Calculated properties

* Ru(0001) surface with a 1/4 ML p(2×2) oxygen adlayer in hcp hollow sites, reacted Si2H6 (split into 2 × SiH2 (on O and Ru) and 2 × H (on Ru)), coverage 0.99 per nm²: r2SCAN on r2SCAN+rVV10 geometries (remark: other products may be lower) work function after adsorption 4.87 eV
* bare RuAl(110), reacted hexafluorobutadiene (split into 3 × F (on Al and Ru) and C4F3 (on Al and Ru)), coverage 1.00 per nm²: r2SCAN on r2SCAN+rVV10 geometries (remark: other products may be lower) work function after adsorption 5.19 eV
* bare CoSi2(111), ending in a Si-Co-Si trilayer, reacted SiMe2Cl2 (split into C2H6ClSi (on Co) and Cl (on Co and Si)), coverage 0.91 per nm²: r2SCAN on r2SCAN+rVV10 geometries (remark: other products may be lower) work function after adsorption 5.13 eV
* clean Cu(111), intact adsorbed thiophene, coverage 1.14 per nm²: r2SCAN on r2SCAN+rVV10 geometries work function after adsorption 3.84 eV
* clean Ir(111), reacted Cl2 (split into 2 × Cl (on Ir)), coverage 0.98 per nm²: r2SCAN on r2SCAN+rVV10 geometries (remark: other products may be lower) work function after adsorption 5.23 eV
* clean W(110), intact adsorbed MeOH, coverage 0.88 per nm²: r2SCAN on r2SCAN+rVV10 geometries work function after adsorption 4.11 eV
* clean TiN(100) slab, intact adsorbed AlCl3, coverage 0.86 per nm²: r2SCAN on r2SCAN+rVV10 geometries work function after adsorption 3.55 eV
* bare Pnma-NiSi(010) (shortest cell edge along b), intact adsorbed EtCOOH, coverage 0.89 per nm²: r2SCAN on r2SCAN+rVV10 geometries (remark: the thin slab distorts; the surface is metastable, as it has a lower form; at best metastable, as a reacted form is lower; a bond of the surface opens) work function after adsorption 4.53 eV